Computed values

According to GGA-PBEsol, the band of the wag of SiH2 bonded to two O (mixed with the Si-O stretch of OH bonded to Si; one mode per cell) at the reacting site after the step O-SiH3* + H2O → O-SiH2(OH)* + H2 (earlier: SiH3(NiPr2) binds at O-H and loses NiPr2 as HNiPr2) on α-cristobalite SiO2(101) with 4.9 single silanols per nm² (1.6 nm² cell) (remark: not checked against measurements; the product may have lower forms; rough, from few k-points) has an infrared intensity (per cell, summed over both in-plane directions) of 300 km/mol. At the r2SCAN+rVV10 level, the band of the symmetric Si-Cl stretch of Cl bonded to Si (mixed with the motion of the slab's own bonds; Si-Si stretch of Si bonded to three Cl and Si; one mode per cell) at the reacting site after the step Si-H* + SiCl4 → Si-SiCl3* + HCl on H-saturated Si(100)-2×1 (two H per dimer, one on each Si) (in-plane cell area of 1.2 nm²) (remark: not checked against measurements; this method's intensities are noisy on Si and Ge, and weak ones by twofold or more; the product may have lower forms; less sure, as it couples to atoms that were held) shows an infrared intensity (per cell, field normal to the surface) of 8.2 km/mol.